Compound  Symmetry  System  Functional  Remark  Result
LaYNi2C4  Pmm2  1 + 1 superlattice  DFT (PBEsol)  doubtful: it includes the strain energy of another functional's geometry  formation energy from the elements -0.30 eV per atom
tin diselenide  -  atomically thin sheet, bilayer, parallel stacking, Se over Se  r2SCAN+D3(BJ)  -  E_vac − E_CBM 5.27 eV